| Compound | Symmetry | Case | Functional | Remark | Result |
|---|---|---|---|---|---|
| amorphous oxide of In and Ga in the atomic ratio 1:2 | - | O atom (bonded to 2 In and 2 Ga; 3.49 Å from the defect) at interstitial H (charge -1; as a hydroxyl; nearest metals Ga at 2.5 Å, In at 2.6 Å, Ga at 2.7 Å, In at 2.7 Å and In at 3.5 Å) | r²SCAN | such values missed their lab check; a learned potential made the glass; metals trap two of the electrons, and in HSE06 such forms are almost never as stable as charge +1; includes a lasting rearrangement of the glass | quadrupole coupling C_Q of ¹⁷O -2.10 MHz; field-gradient asymmetry η 0.86 |
| clean RuAl(110) surface | - | surface Ru atom (bonded to 6 Al and 4 Ru, and to F of the adsorbate; 0.1 Å above the adsorbate-free surface's top heavy atom) beside reacted SiMe3F (split into C2H6FSi (on Ru) and CH3 (on Ru)), at a coverage of 1.00/nm² | RPBE ΔSCF on r2SCAN+rVV10 geometries | its lab check passed, but had no case like this; other products may be lower | core-level Ru 3d5/2 binding-energy shift (relative to the substrate's own line) 0.04 eV |
| InGaZnO4 (amorphous, quench rate = 270 K/ps) | - | O atom (bonded to 1 In and 3 Zn; 3.32 Å from the defect) at an O vacancy holding one H (charge -1; as H on metal; the missing O was bonded to 1 In, 1 Ga and 2 Zn; nearest metals Zn at 1.8 Å, In at 2.0 Å, Ga at 2.2 Å, Zn at 2.3 Å and In at 3.4 Å) | LAK on r2SCAN geometries | such values missed their lab check; a learned potential made the glass; it may ionize in a larger cell; metals trap two of the electrons, and in HSE06 such forms are almost never as stable as charge +1; includes a lasting rearrangement of the glass | quadrupole coupling C_Q of ¹⁷O 2.55 MHz |
| the gas-phase dissociative electron attachment e⁻ + SiHBr2I → SiBr2I + H⁻ | - | - | B2GP-PLYP-D3(BJ)//ωB97X-D3(BJ) | not checked against measurements | thermochemical threshold energy at 0 K 3.04 eV |
| gas-phase reaction YCp3(AsH3) → YCp3 + AsH3 | - | - | ωB97M(2)//PBE0-D3(BJ) | not checked against measurements | bond dissociation enthalpy at 298 K 41.4 kJ/mol |
| the C11b WSi2(110) / 2.8 O atoms per nm² / C11b WSi2(110) junction | - | listed from the bottom up, close-packed rows parallel | LAK + Landauer transport | the same calculation in r2SCAN missed its lab check on sharp joins of pure metals; an idealized interface; sensitive to the cell, as the crystal has few channels; a lower structure may exist | specific resistance 14.0 fΩ m²; mean electron reflection probability 64.3 %; Landauer conductance per area 0.04609 ×10¹⁵ S/m² |
| wurtzite OZn | P63mc, no. 186 | C on the O site (C(O)), neutral defect with 2 unpaired electrons, directionally averaged | HSE06 (partly with r2SCAN force constants) + T-matrix and Boltzmann transport | the same calculation in r2SCAN missed its lab check; leaves out scattering by the defect's spin or reorientation; the change in the bonds probably reaches beyond the atoms calculated; from a small supercell, whose images affect the defect strongly | threshold defect concentration (lowering the lattice thermal conductivity at 300 K by 10%) 1.2e+19 cm⁻³; threshold defect concentration (lowering the lattice thermal conductivity at 300 K by 50%) 1.8e+20 cm⁻³ |
| gas-phase Al(CH3)2Cl + AlH3 ligand-exchange product complex before dissociation into AlH(CH3)2 and AlH2Cl | - | spin-zero state | ωB97X-D3(BJ) | - | Al-Cl distance (bond that the reaction breaks) 3.95 Å; Al-Cl Mayer bond order (bond that the reaction breaks) 0.00; Al-H distance (bond that the reaction breaks) 1.71 Å; Al-H Mayer bond order (bond that the reaction breaks) 0.51; Al-H distance (bond that the reaction forms) 1.77 Å; Al-H Mayer bond order (bond that the reaction forms) 0.42 |
| M-phase (P21/c) ZrO2 (-101) film with 8 layers of metal ions and vacuum on both sides | - | top and bottom surfaces each with 1 × (3 O exchanged for 2 N) per 35 Å² cell | r2SCAN+rVV10 | not checked against measurements | mean bond length of N bound to 4 cations (inside the film) 2.17 Å; mean Bader charge of N bound to 4 cations (inside the film) -1.72 e |
| gaseous ScCl3(NCMe) | - | name: (acetonitrile)trichloroscandium | binary-encounter-Bethe (BEB) theory on Hartree-Fock orbitals with an ωB97M-V threshold | not checked against measurements; Hartree-Fock's electronic state may differ from DFT's | total electron-impact ionization cross section at 12 eV 0.219 Å²; total electron-impact ionization cross section at 15 eV 2.61 Å²; total electron-impact ionization cross section at 20 eV 6.84 Å²; total electron-impact ionization cross section at 30 eV 12.6 Å²; total electron-impact ionization cross section at 50 eV 17.3 Å²; total electron-impact ionization cross section at 70 eV 18.3 Å² |
| polar orthorhombic (Pca21) HfO2 with Y on 6.25% of the cation sites and F on 3.12% of the anion sites | - | stress-free cell, one SQS of composition Hf30Y2O62F2, uniform +P to -P reversal, polar ↔ spacer layers | r2SCAN+rVV10 | not checked against measurements | energy of the reversed state relative to the start, with the dopants left in place 35.8 meV per formula unit; spontaneous polarization (half the charge switched along c) 51.1 μC/cm² |
| vacuum-separated HfO2 (001) slab containing 6 cation planes and constructed from the antipolar orthorhombic structure (space group Pbca) | - | Miller indices based on a 10.0 × 5.2 × 5.0 Å unit cell, relaxed in-plane lattice constants, areas taken before relaxation, unpassivated | PBEsol on r2SCAN+rVV10 geometries | not checked against measurements | surface energy (mean of both faces) 1.8 J/m²; energy relative to the bulk monoclinic (P21/c) phase 519.1 meV per cation; energy of the crystal that it was cut from relative to the bulk monoclinic (P21/c) phase 42.3 meV per cation; magnitude of the difference between its faces' vacuum levels 0.00 eV |
| α-Ga2O3 | R-3c, no. 167 | N interstitial (N(i)) | DD-RSH-CAM | a lower state may be missing; a further charge may be stable; this method missed its lab check | highest stable charge 5 e |
| wurtzite GaN co-doped with Zn (4.17% of cation sites) and Zr (4.17% of cation sites) | - | 0 GPa, Ga44Zn2Zr2N48 quasirandom supercell, single configuration, one polar domain | r2SCAN+rVV10 | not checked against measurements | elastic constant C11 344 GPa; elastic constant C12 138 GPa; elastic constant C13 105 GPa; elastic constant C33 370 GPa; elastic constant C44 90 GPa |
| abstraction reaction TaI5 + CH3 → TaI4 + CH3I in the gas phase | - | - | ωB97M-V//ωB97X-D3(BJ) | this method missed its lab check on activation energies; strong spin-orbit coupling is left out | activation enthalpy at 298 K (from separated reactants, doublet path) 8.2 kJ/mol |
| pristine aluminum (111) substrate | - | C atom (in CO; bonded to O, and to Al of the surface) of the adsorbed product of the step Mo(CO)6 → Mo(CO)5* + CO*, at a coverage of 0.91/nm² | PBEsol ΔSCF on r2SCAN+rVV10 geometries | its lab check passed, but had no case like this; the product may have lower forms | core-level C 1s binding energy (from the Fermi level, calibrated to one measured line) 285.85 eV |
| methylated amorphous SiO2 with 2.8 × 10¹⁴ Si-CH3/cm² and 1.4 × 10¹⁴ OH/cm² (SiOCH model) | - | reaction O-H* + SiMe3(NEt2) → O-SiMe3* + HNEt2 (SiMe3(NEt2) = (diethylamino)trimethylsilane), 1.45 nm² supercell | optB88-vdW//r2SCAN+rVV10 | r2SCAN+rVV10 missed its lab check on barriers; one patch of a glass that a learned potential made; the slab may have a lower form | activation barrier (from the adsorbed state) 0.41 eV; transition-state energy (relative to the separated reactants) -0.65 eV |
| hydrogen-doped SnO2 (space group P42/mnm) with 3.12% of the oxygen substituted (1.7×10²¹ dopant atoms/cm³) | - | neutral dopants on a regular lattice, r2SCAN cell of the dopant-free crystal, SOC off | LAK on r2SCAN geometries | the same calculation in HSE06 missed its lab check | calculated change in the band gap (undoped host with as many electrons in jellium) -0.004 eV; rise of the absorption edge (undoped host with as many electrons in jellium) 1.777 eV; optical effective mass (undoped host with as many electrons in jellium) 0.453 m_e; unscreened plasma energy (undoped host with as many electrons in jellium) 2.29 eV |
| gaseous RuFCl2 | - | name: dichlorofluororuthenium | PBE0-D3(BJ)//ωB97X-D3(BJ) | not checked against measurements; a ground state's spin is unsure | adiabatic ionization energy 9.82 eV |
| Y2Au2Sn | P42/mnm | r2SCAN structure | r2SCAN + Boltzmann transport with a constant mean free path | not checked against measurements | transverse orbital magnetoresistance Δρ/ρ (averaged over three axes, with field times mean free path at 100 T nm) 4.1 %; transverse orbital magnetoresistance Δρ/ρ (averaged over three axes, with field times mean free path at 1000 T nm) 76 %; longitudinal orbital magnetoresistance Δρ/ρ (averaged over three axes, with field times mean free path at 100 T nm) 1.4 %; longitudinal orbital magnetoresistance Δρ/ρ (averaged over three axes, with field times mean free path at 1000 T nm) 15 % |
| bare MgO(100) | - | C atom (bonded to 3 H and Al; one of 2 alike) of intact adsorbed AlMe2Cl, coverage 0.71 per nm² | r2SCAN on r2SCAN+rVV10 geometries | - | Bader charge of C (ground state) -0.72 e; Bader charge of C (with the core hole, counting its charge) -1.36 e; adsorbate's gain of Bader electrons with the core hole (which overstates the charge transfer) 0.10 |
| second transition state in the aqueous cleavage of the Si-O bond of Si(OSiH3)2(OH)-OSiH3 (a cluster model of SiO2) by water (helped by F⁻) | - | 3 further explicit waters, etchant at 1 mol/L, associative path; at this point: 2 H transfers | B3LYP-D4/C-PCM | - | Si-O distance (bond to the leaving group) 1.679 Å; magnitude of the imaginary frequency 544 cm-1 |
| dissociation of adsorbed POF3 into adsorbed PF2O and F on Mo(110) | - | - | optB88-vdW//rev-vdW-DF2 | the same calculation in rev-vdW-DF2 missed its lab check; the top lies below the separated reactants or products | activation barrier from the adsorbed reactant -0.02 eV; energy of the transition state relative to the gas-phase reactant -1.80 eV |
| Al(CH3)2Cl on the mixed aluminum/cobalt-terminated CoAl (110) surface | - | - | optB88-vdW//rev-vdW-DF2 | the same calculation in rev-vdW-DF2 missed its lab check on binding energies; some starts fell apart, so it may be short-lived | harmonic free energy of adsorption at 10 Pa (200 °C) -0.22 eV; harmonic free energy of adsorption at 10 Pa (300 °C) 0.04 eV; harmonic free energy of adsorption at 10 Pa (400 °C) 0.30 eV |
| H interstitial near the amorphous HfO2/amorphous SiO2 interface | - | depth of 4.0 Å in amorphous SiO2 from interface 2, 1 O neighbor(s) in charge state +1, 1 Si neighbor(s) in charge state -1 | HSE | one site in one model; a metastable level; includes a wider rearrangement of the stack; its depth differs with its charge; this method missed its lab check; includes rebonding | mass-weighted displacement ΔQ between the charge states (0/-1) 21.0 amu^½ Å |
| H-passivated Si0.5Ge0.5(001)-(2×1) strained to the Si lattice constant (−2.0%) | - | reaction H* + H* → H2(g) (recombinative desorption) at the two atoms of one dimer (Ge-H and Ge-H), 2.36 nm² surface cell | RPBE//r2SCAN+rVV10 | not checked against measurements; one random arrangement of the alloy; other bonds change too; the surface rearranged as it relaxed | reaction energy (to the separated products) 0.87 eV; reaction energy (to the adsorbed products, before desorption) 0.91 eV; desorption energy of the gaseous product -0.03 eV |
| a-TiO2 (4.1 OH/nm²) | - | reaction [C6H6N]* + Ti(NMe2)4 → NMe2* + [C6H6N]Ti(NMe2)3 (Ti(NMe2)4 = tetrakis(dimethylamido)titanium) at a full inhibitor layer of aniline (bound by aniline + OH* → C6H6N* + H2O; 2.7 per nm²), less one molecule per cell,, 1.46 nm² supercell | optB88-vdW//r2SCAN+rVV10 | not checked against measurements; one patch of a glass that a learned potential made | reaction energy (from the separated reactants to the adsorbed products) -1.25 eV; reaction energy (from the separated reactants to the separated products) 0.04 eV |
| perovskite CaTiO3:Zr (4 Zr_Ti per 8 f.u.) | - | single quasirandom supercell with P1 symmetry at zero stress | r2SCAN+rVV10 | not checked against measurements | largest displacement of O from its ideal site 0.69 Å |
| Pca2₁ Hf0.5Zr0.5O2 with Sc on 3.12% and P on 3.12% of the cation sites | - | zero external stress, one Hf15Zr15ScPO64 SQS supercell, one domain, index 1 for the long axis and 3 for the polar axis, pointing along P relative to fluorite | r2SCAN+rVV10 | not checked against measurements | piezoelectric constant d33 -1.8 pm/V; piezoelectric constant d31 -3.4 pm/V; piezoelectric constant d32 -2.5 pm/V; piezoelectric constant d15 -2.6 pm/V; piezoelectric constant d24 7.5 pm/V; piezoelectric constant d33,f of a clamped film (along c) -3.74 pm/V |
| gaseous Ag(NH3) | - | name: amminesilver | r2SCAN-D4//ωB97X-D3(BJ) | not checked against measurements | vertical ionization energy 6.21 eV; adiabatic ionization energy 6.03 eV; vertical electron affinity 0.53 eV; adiabatic electron affinity (the anion is in loosely held pieces) 1.14 eV; anion vertical detachment energy (the anion is in loosely held pieces) 1.42 eV |
| Ta | Im-3m | interstitial B | r²SCAN | not checked against measurements | formation energy relative to that of B's most stable site 0.00 eV |
| wurtzite-type Zn0.67Mg0.33O containing Sn at 4.17% of cation sites and charge-balancing cation vacancies at 4.17% of cation sites | - | zero stress, one Zn28Mg16Sn2O48 special quasirandom structure (SQS) | r2SCAN+rVV10 | not checked against measurements | lattice constant a 3.292 Å; lattice constant c 4.975 Å |